Computed values

crystal, space group, functional, K_0 [GPa], measured
Pb3ZnS2Se2, Cm, MACE-MPA-0 (machine-learned potential), 18, -
NaBiHf2O6, R3, GGA-PBEsol, 123, -
B1 TaC, -, CHGNet 0.3.0 (machine-learned potential), 269, "bulk modulus = 330 GPa (298 K, isothermal)"
ordered Mg0.25Zn0.75Se, Pmm2, MACE-MPA-0 (machine-learned potential), 53, -